Calculated properties

At the r2SCAN meta-GGA level, a neutral scandium vacancy (12-fold site) in Sc6RuP2 [P31m] (27-atom cell) shows a density of states within about 0.4 eV of the Fermi energy of 0.827 states/eV per atom.
At the r2SCAN meta-GGA level, a (110)-oriented Ti6C3O2 surface [C2/m] (13.0 Å film) shows a surface formation energy of 2.8 J/m^2.